Calculated properties

At the PET-OMat-S (machine-learned potential) level, Sn4GeS5Se5 [#8] (remark: doubtful: it includes the strain energy of another functional's geometry) shows a formation energy of -0.3 eV per atom.
At the DFT (PBEsol) level, RbClF [#139] shows a formation energy of -1.9 eV per atom.
According to SG4, Y3Ge4 [#63] has a formation energy of -0.9 eV per atom.
At the hybrid DFT (HSE06) level, Ca2Mg3Pd [#166] (remark: doubtful: it includes the strain energy of another functional's geometry) shows a formation energy of -0.3 eV per atom.
According to DFT (PBEsol), Sc4PN3 [#221] has a formation energy of -1.6 eV per atom.
According to DFT (PBEsol), Hf2AlB6 [#191] has a formation energy of -0.7 eV per atom.
At the r2SCAN+D3(BJ) level, tin dioxide [#62] (remark: doubtful: it includes the strain energy of another functional's geometry) shows a formation energy of -1.9 eV per atom. Measurements on SnO2 (tetragonal, P42/mnm) find a formation enthalpy of -580.7 kJ/mol (298 K).
According to DFT (PBEsol), Ti2NbAl3 [#65] has a formation energy of -0.4 eV per atom.
According to DFT (PBEsol), Cr4Co3IrC2 [Cm] has a formation energy of 0.0 eV per atom.
At the WC level, Hf5Ru4Ni [#123] (remark: doubtful: it includes the strain energy of another functional's geometry) shows a formation energy of -0.7 eV per atom.
At the DFT-LDA level, TiRuRhZn [#216] (remark: doubtful: it includes the strain energy of another functional's geometry) shows a formation energy of -0.5 eV per atom.
According to DFT (r2SCAN), Mo2CoNi3Si6 [#6] has a formation energy of -0.2 eV per atom.
At the PET-OMat-S (machine-learned potential) level, FeCo5Al4 [#123] shows a formation energy of -0.5 eV per atom.
According to hybrid DFT (HSE06), BaNi3P2 [#12] (remark: doubtful: it includes the strain energy of another functional's geometry) has a formation energy of -0.7 eV per atom.
According to DFT (r2SCAN), TiCu2Al [#194] has a formation energy of -0.3 eV per atom.
According to MS-B86bl, FeCo3B4 [#6] (remark: doubtful: it includes the strain energy of another functional's geometry) has a formation energy of -0.3 eV per atom.